Simulation summary

formula, system, functional, remark, result
AlCl2I* → AlClI* + Cl* on the Al-terminated Al3Ti(110) surface, -, harmonic transition-state theory on RPBE//rev-vdW-DF2, -, "log10 of the forward rate coefficient in s⁻¹ at 200 °C 10.7; log10 of the forward rate coefficient in s⁻¹ at 300 °C 11.1; log10 of the forward rate coefficient in s⁻¹ at 400 °C 11.3; 300 °C reverse rate constant per site at unit coverages, log10(k/s⁻¹) 11.2; log10 of the reactive uptake coefficient per gas-surface collision at T = 300 °C 0.0"
dissociation of COCl2 into ClCO and Cl in the gas phase, -, r2SCAN-D4//ωB97X-D3(BJ), not checked against measurements, BDE at 0 K 3.27 eV
neutral P atom interacting with a neutral As atom in vacuum, "lowest electronic state found, positive when As carries the partial positive charge", scalar-relativistic r2SCAN, -, electric dipole moment at an internuclear distance of 0.2 Å -0.09 D; electric dipole moment at an internuclear distance of 0.25 Å -0.47 D; electric dipole moment at an internuclear distance of 0.3 Å -2.16 D; electric dipole moment at an internuclear distance of 0.35 Å -1.11 D; electric dipole moment at an internuclear distance of 0.4 Å -1.85 D; electric dipole moment at an internuclear distance of 0.45 Å -2.13 D
"Ru(0001), with a quarter layer of O in hcp hollows (2×2)", "surface Ru atom (bonded to 2 O and 9 Ru, and to Ti of the adsorbate; 1.3 Å below the adsorbate-free surface's top heavy atom) beside the adsorbed product of the step TiCl4 → TiCl3* + Cl*, coverage 0.99 per nm²", r2SCAN+rVV10, the product may have lower forms, min. Ru-O bond distance 2.15 angstrom; max. Ru-O bond distance 2.22 angstrom; shortest Ru–Ru bond length 2.53 angstrom; longest Ru-Ru bond distance 2.80 angstrom; Ru–Ti bond length to the adsorbate 2.66 angstrom
the reaction COOH* → CO2* + H* on Mo(321), -, optB88-vdW//rev-vdW-DF2, not checked against measurements, Δ_rE for separately adsorbed species -1.24 eV
Si0.5Ge0.5(100)-2×1 with one Cl saturating the dangling bond of each dimer atom, "etch step (*Ge)2(*SiCl)GeCl + HCl(g) → (*Ge)2GeCl2 + *SiHCl (HCl breaking the Ge-Si dimer bond), Ge site, nearest neighbors before the step: Cl 2.16 Å, Ge 2.44 Å, Ge 2.45 Å, Si 2.47 Å, bond broken: 2.47 Å, cell area: 1.22 nm²", RPBE//r2SCAN+rVV10, not checked against measurements; one random arrangement of the alloy, ΔE_ads prior to reaction (< 0 when bound) 0.05 eV; product energy minus the sum of the isolated reactant energies 1.02 eV
gas-phase reaction CH2CHCHCCCH2 → CH2CHCCCCH2 + H, -, ωB97M-V//PBE0-D3(BJ), -, ΔH_r(T = 298 K) 369.2 kJ/mol
an isolated pair of neutral Al and Tc atoms, "lowest electronic state found, relative to the separate atoms", scalar-relativistic PBE0, not checked against measurements, interaction energy at a separation of 0.2 Å 10256.7 eV; interaction energy at a separation of 0.25 Å 6288.5 eV; interaction energy at a separation of 0.3 Å 4104.8 eV; interaction energy at a separation of 0.35 Å 2835.0 eV; interaction energy at a separation of 0.4 Å 2041.6 eV; interaction energy at a separation of 0.45 Å 1482.3 eV
a-In–Ga–Zn–O with cation ratio In:Ga:Zn = 1:3:6, "Zn atom (bonded to 4 O; 4.00 Å from the defect) at interstitial H (charge +1; as a hydroxyl; nearest metals Zn at 2.4 Å, Zn at 2.5 Å, Zn at 2.5 Å, Zn at 2.6 Å and Ga at 2.8 Å)", LAK on r2SCAN geometries, such values missed their lab check; a learned potential made the glass, nuclear quadrupole coupling constant C_Q of ⁶⁷Zn 37.3 MHz
a-In–Ga–Zn–O with cation ratio In:Ga:Zn = 4:1:1, "Zn atom (bonded to 4 O; 3.97 Å from the defect) at interstitial H (charge -1; as H on metal; nearest metals Zn at 1.6 Å, In at 1.8 Å, In at 3.0 Å, Ga at 3.2 Å and In at 3.2 Å)", DFT (r2SCAN), "not checked against measurements; a learned potential made the glass; usually not the lowest form at this charge; without the cell's charged background, about 0.2 eV higher per unit of positive charge; with the core hole its sign may differ", "Zn 1s binding energy shift in the initial-state approximation, relative to the Zn mean in the pristine film -0.09 eV; Zn 1s binding energy shift in the initial-state approximation, relative to the same atom without the defect -0.03 eV"
dissociation of an isolated AlCl2Br molecule into AlClBr and Cl⁻ upon capture of a free electron, -, CCSD(T)//ωB97X-D3(BJ), not checked against measurements, thermochemical threshold E_th(0 K) 1.41 eV
a-In–Ga–Zn–O with cation ratio In:Ga:Zn = 2:1:3, "O atom (neighbours Zn at 1.93 Å (which has 5 O), In at 2.03 Å (4 O), In at 2.08 Å (5 O); 3.21 Å from the defect) at an O vacancy (charge +1; the missing O was bonded to 1 In and 2 Zn; nearest metals Zn at 1.5 Å, In at 2.0 Å, Zn at 2.6 Å, Zn at 3.3 Å and Zn at 3.4 Å)", HSE06 on r2SCAN geometries, not checked against measurements; a learned potential made the glass; it may ionize in a larger cell; this form is never the stable one in HSE06, A_iso(¹⁷O) -53.5 MHz; principal value of A(¹⁷O) with the smallest magnitude -40.4 MHz; ¹⁷O HFC tensor principal value of intermediate magnitude -41.0 MHz; ¹⁷O hyperfine tensor eigenvalue of greatest magnitude -79.0 MHz